{"compound": "ZrIr2Zn", "space_group": "Fm-3m", "system": "Au substituting for Ir, 1 in 16", "method": "PBEsol", "density of electronic states g(E) within roughly 0.4 eV on either side of the Fermi level [states/eV per atom]": 0.355}
{"compound": "YRuAl11", "space_group": "P-1, no. 2", "system": "neutral missing Al atom (next to 12 Al, 1 Ru and 1 Y), periodic cell with 26 atoms", "method": "r2SCAN+SOC", "density of electronic states g(E) within roughly 0.4 eV on either side of the Fermi level [states/eV per atom]": 0.368}
{"compound": "Zn2AlTe4", "space_group": "P-42m", "method": "HSE06", "density of electronic states g(E) within roughly 0.4 eV on either side of the Fermi level [states/eV per atom]": 0.493}
{"compound": "Ti2TaCo3", "space_group": "P4/mmm", "system": "Mg substituting for Ti, 1 in 8", "method": "r2SCAN", "remark": "doubtful: it relaxed to a cell whose proportions differ from the given one's by over 8%", "density of electronic states g(E) within roughly 0.4 eV on either side of the Fermi level [states/eV per atom]": 0.542, "spin polarization ratio near the Fermi energy [%]": 68.78, "total spin magnetic moment of the cell [μ_B]": 13.46, "highest spin magnetic moment among all atomic sites [μ_B]": 1.517}
{"compound": "Pt3Pd3GeSi2", "space_group": "P3, no. 143", "system": "neutral missing Pd atom, periodic cell with 27 atoms", "method": "r2SCAN", "density of electronic states g(E) within roughly 0.4 eV on either side of the Fermi level [states/eV per atom]": 0.217}
{"compound": "luzonite (Cu3AsS4)", "system": "Pd dopant on an As site, substituted fraction x = 1/4", "method": "vdW-DF3-opt1", "density of electronic states g(E) within roughly 0.4 eV on either side of the Fermi level [states/eV per atom]": 0.410}
{"compound": "LaPd4Zn", "space_group": "Cmmm, no. 65", "system": "neutral missing Pd atom (8-fold site), periodic cell with 36 atoms", "method": "optPBE-vdW", "density of electronic states g(E) within roughly 0.4 eV on either side of the Fermi level [states/eV per atom]": 0.374}
{"compound": "Ca2Ni2Zn", "space_group": "Immm", "system": "neutral Ni vacancy, 40-atom cell", "method": "r2SCAN", "density of electronic states g(E) within roughly 0.4 eV on either side of the Fermi level [states/eV per atom]": 0.532}